Simulation summary

Co replacing Fe (Co_Fe) in gudmundite (FeSbS) was studied in r2SCAN, against HSE06's band edges, where its donor transition level of the dopant below the conduction-band minimum equals 0.48 eV, its ionization energy of the deepest defect level, measured from the nearer band edge equals 0.48 eV and its EA − EV equals 1.26 eV.

Within r2SCAN, against HSE06's band edges, Sn replacing Ga (Sn_Ga) in Ga₆Sr₅O₁₄ [#14] is found to have a donor transition level of the dopant below the conduction-band minimum of 1.06 eV and an ionization energy of the deepest defect level, measured from the nearer band edge of 1.06 eV.